Computed values

formula	case	functional	remark	result
a-In–Ga–Zn–O with cation ratio In:Ga:Zn = 3:1:1	Zn atom (with a share of the trapped electrons; neighbours O at 2.07, 2.18, 2.26 and 2.38 Å; nearest metal In at 2.68 Å; 5.28 Å from the defect) at interstitial H (charge -1; as a hydroxyl; nearest metals In at 2.3 Å, Zn at 2.3 Å, Zn at 2.6 Å, In at 2.7 Å and In at 2.8 Å)	r2SCAN ΔSCF	not checked against measurements; a learned potential made the glass; it may ionize in a larger cell; metals trap two of the electrons, and in HSE06 such forms are almost never as stable as charge +1; without the cell's charged background, about 0.2 eV higher per unit of positive charge	Zn 2p BE shift vs. mean Zn BE of the defect-free film 0.09 eV
a-In–Ga–Zn–O with cation ratio In:Ga:Zn = 3:1:2	nearest metal to an H on metal at an O vacancy holding one H (charge +1)	r2SCAN ΔSCF	not checked against measurements; a learned potential made the glass; without the cell's charged background, about 0.2 eV higher per unit of positive charge; some sites include a lasting rearrangement of the glass	Zn 2p ⟨ΔE_b⟩ over 9 Zn sites (zero at the mean Zn binding energy of the film without defects) 0.30 eV; lowest Zn 2p chemical shift from the mean zinc binding energy in the defect-free film (9 sites where the atom is zinc) 0.00 eV; Zn 2p BE shift vs. the defect-free film's Zn mean (highest of 9 sites occupied by Zn) 0.55 eV